Calculated properties

* orthorhombic TeSe in P2₁2₁2₁: r2SCAN+rVV10 electron effective mass along c 0.23 m0, a-axis electron effective mass 0.94 m0, electron effective mass m_e* along the b direction 10 m0
* Sc2CrPd9 in P4/mmm: r2SCAN (remark: metallic, and in good metals electrons carry most of the heat) bulk-to-shear modulus ratio 2.74, speed of sound (longitudinal) 4.91 km/s, shear-wave speed c_s 2.44 km/s, average sound speed v_avg 2.73 km/s, Θ_D 327 K, minimum lattice thermal conductivity 0.88 W m-1 K-1
* orthorhombic Ga₅Bi in Cmmm: r2SCAN L* 93, a* 4, b* coordinate in CIELAB colour space 1, chroma in the CIE L*a*b* colour space 4
* monoclinic Cs₂Ac₂HfSe₆ in C2/m: r2SCAN+rVV10 4p orbital population per Se atom (occupied states) 4.7, barycentre of the filled part of the Se 4p band referenced to the valence band edge E_v -1.28 eV
* LaRhTl in P-62m: r2SCAN heat of formation -0.65 eV atom⁻¹
* MgMoB4 in Immm: r2SCAN elastic shear modulus 207 GPa, elastic modulus 481 GPa, Poisson's ratio σ 0.16, calculated density 5.13 g cm⁻³, bulk modulus (K) 234 GPa, elastic anisotropy index Aᵁ 0.25
* monoclinic YNi₂B₂ in C2/c: r2SCAN V_zz at the B nucleus 0.84 ×10²¹ V/m², electric field gradient asymmetry η at the boron nucleus 0.56, size of the B NMR quadrupolar coupling C_Q 0.821 MHz, highest ν_NQR(B) 0.431 MHz
* Sr2Pd3Ga in P63/mmc: r2SCAN real part of the dielectric function at 633 nm -4.4, imaginary part of the relative permittivity at 633 nm 14
* HfTa5C4 in C2/m: r2SCAN bulk resistivity times mean free path along the axis where the product is largest 39.4 ×10⁻¹⁶ Ω m²
* LaZnPO in R-3m: r2SCAN shifted to the HSE06 gap static refractive index n(0) 2.78, ε_∞ 7.70, refractive index at 589 nm 3.06, birefringence Δn at long wavelengths 0.005, Δn(589 nm) 0.014, direct absorption edge (α = 1 μm⁻¹) 2.45 eV
* monoclinic La₂N₂Te in C2/c: r2SCAN size of the N NMR quadrupolar coupling C_Q 2.49 MHz, highest ν_NQR(N) 1.99 MHz, V_zz at the Te nucleus 7.06 ×10²¹ V/m², electric field gradient asymmetry η at the tellurium nucleus 0.86
* monoclinic Ba₃OSeS in P2₁/m: HSE06 calculated band gap 2.65 eV